DFT results

MoSeTe, sheet by r2SCAN meta-GGA (remark: doubtful) → ionization potential 4.90 eV
orthorhombic Fe3Co (Cmmm), +0.75% uniaxial strain along [001] by DFT-LDA → volume 10.5 Å³ per atom
tetragonal ordered In0.5Al0.5HfO3 (P4/mmm) by WC → density of states within about 0.2 eV of the Fermi level 0.065 states/eV per atom
Hf2CB (R-3m) by DFT (PBEsol) → density of states within about 0.2 eV of the Fermi level 0.382 states/eV per atom, mean Fermi velocity 5.991 10⁵ m/s
cubic tin ditelluride (Fd-3m), +3% biaxial strain in the (001) plane, other dimensions held by DFT-LDA → density of states within about 0.4 eV of the Fermi level 0.656 states/eV per atom, mean in-plane stress, positive in tension 1.660 GPa
tetragonal CoNi2Al3 (P4/mmm), +2% biaxial strain in the (001) plane by EAM (force field) → volume 11.7 Å³ per atom
monoclinic La2YLuO6 (P21/c) by DFT (PBE) → volume 15.1 Å³ per atom
wurtzite ZnTe (P63mc) by CHGNet 0.3.0 (machine-learned potential) → shear modulus (Hill average) 3.43 GPa, Young's modulus (Hill average) 10.08 GPa, elastic constant C11 64.86 GPa, elastic constant C12 53.45 GPa, elastic constant C13 51.01 GPa, elastic constant C33 70.87 GPa [experiment: ZnTe (F-43m): shear modulus = 23 GPa (polycrystal, 298 K), Young's modulus = 61.1 GPa]
orthorhombic SnGa2O4 (Ama2), +2.25% shear strain between [001] and [100] by PET-OMat-S+D3(BJ) (machine-learned potential) → energy relative to the unstrained cell 0.835 meV/atom, shear stress 0.786 GPa
Al7As6Sb (R3m) by PET-OMAD-S (machine-learned potential) → bulk modulus 64 GPa
tetragonal ordered Ca0.5Ba0.5TiO3 (P4/mmm), on the lattice of CaPbTi2O6 by DFT (PBE) → mean distance to the nearest neighbour 2.105 Å, mean distance from the Ba site to its 12 nearest neighbours 2.829 Å
In3Al2P3As2 (Cm), +1.5% biaxial strain in the (001) plane by DFT (PBE) → mean electron mass 0.08 electron masses
orthorhombic cadmium metastannate by r2SCAN meta-GGA → volume 12.2 Å³ per atom
tetragonal YScInN3 (I4mm) by HSE06 hybrid DFT → calculated band gap 1.75 eV
hexagonal HfW2MoN4 (P-6m2), +1.5% uniaxial strain along [0001] by MS2 → density of states within about 0.2 eV of the Fermi level 0.366 states/eV per atom
monoclinic MgCoO2 (Cm), +1% biaxial strain in the (100) plane by r2SCAN+rVV10 → largest spin moment on one atom 2.560 μB
InPO4 (Pnma), -2.4% uniaxial strain along [010] by r2SCAN meta-GGA → energy relative to the unstrained cell 3.462 meV/atom, uniaxial stress, positive in tension -3.364 GPa
cubic Co3Fe (Pm-3m) by PW91 (remark: doubtful) → mean Fermi velocity 3.076 10⁵ m/s
monoclinic TaPtS4 (P2/m) by r2SCAN meta-GGA → density of states within about 0.2 eV of the Fermi level 0.562 states/eV per atom
tetragonal barium iron tantalate (P4/mmm) by r2SCAN meta-GGA → density of states within about 0.2 eV of the Fermi level 0.139 states/eV per atom, spin polarisation near the Fermi level -67.72 %, largest spin moment on one atom 3.985 μB
trigonal HfWN2 (P3m1) by DFT (PBEsol) → density of states within about 0.2 eV of the Fermi level 0.255 states/eV per atom, mean Fermi velocity 2.327 10⁵ m/s
PtNiGeSi (Pm) by DFT-LDA (remark: doubtful: it includes the strain energy of another functional's geometry) → energy of formation -0.52 eV per atom
α-sodium molybdate, +2% biaxial strain in the (001) plane, other dimensions held by r2SCAN meta-GGA → mean distance to the nearest neighbour 1.951 Å, shortest distance from Mo to its first shell of neighbours 1.777 Å, longest distance from Mo to its first shell of neighbours 1.777 Å
monoclinic Fe9NiPtPd (Pm) by LDA (VWN) → net moment 2.07 μB per atom
zinc blende manganese selenide (F-43m) by DFT (PBEsol) (remark: not the ground state) → lattice constant a 5.816 Å, density 4.520 g/cm³, mean distance to the nearest neighbour 2.519 Å [experiment: a = 5.88 Å (β, zinc blende); MnSe (cubic, Fm-3m): density = 5.59 g/cm³ (288 K)]
tetragonal Pb2SnNbO6 (P4/mmm) by LAK → density of states within about 0.2 eV of the Fermi level 0.464 states/eV per atom
BiSb3Se3Te3 (R3m) by MACE-MPA-0+D3(BJ) (machine-learned potential) (remark: without LO-TO splitting) → top optical phonon 186 cm⁻¹
hexagonal Sc2Mg (P63/mmc), on the lattice of Sc2Al by SCAN → calculated band gap 0.00 eV
YLiOS (P3m1) by DFT (PBE) → mean electron mass 0.82 electron masses
orthorhombic HfGeSi2O8 (Cmm2) by SevenNet-0+D3(BJ) (machine-learned potential) → bulk modulus 252 GPa
NiCo2Si (Fm-3m) by PET-OMat-S (machine-learned potential) (remark: doubtful: the cell is unstable against strain in DFT) → bulk modulus 221 GPa
tetragonal Ba2ZrSnO6 (P4/mmm) by SevenNet-l3i5 (machine-learned potential) → volume 15.0 Å³ per atom